r2SCAN+rVV10 predicts that BuSH adsorbed on bare Mo(110) (molecular adsorption, coverage 0.89 nm⁻²) (remark: at best metastable, as a reacted form is lower in r2SCAN+rVV10) has a shortest bond length between an S atom of the adsorbate and an Mo atom of the surface of 2.42 Å, a largest adsorption-induced change in S-C bond length of 0.032 Å, a largest adsorption-induced change in S-H bond length of 0.018 Å and a largest adsorption-induced change in C-H bond length of 0.010 Å.